First-principles data

Within PBEsol on HSE06 geometries, a gallium–gallium defect pair (Ga_In–Ga_In) in cubic diindium trioxide (charge +1, spin 1/2, on the In site with 6 O at a mean 2.18 Å and the In site with 6 O at a mean 2.19 Å, about C1 symmetry, nucleus: In with 6 O at 2.13 to 2.27 Å, 4.78 Å from the atom with the most spin) (remark: the sign means little, as η is near 1) is found to have a quadrupolar coupling constant C_Q of ¹¹⁵In of 95.4 MHz.